{"formula": "CuGaO2 (copper(I) gallium oxide)", "sg": "#156", "xc": "PW91", "net magnetization [μB per atom]": 0.00}
{"formula": "BiVSe4", "sg": "Cmmm", "xc": "r2SCAN+rVV10", "net magnetization [μB per atom]": 0.11}
{"formula": "GdScO3 (gadolinium scandium oxide)", "sg": "#156", "xc": "r2SCAN+rVV10", "net magnetization [μB per atom]": 1.40}
{"formula": "MgCuO2", "sg": "#166", "xc": "PBE+D3(BJ)", "net magnetization [μB per atom]": 0.25}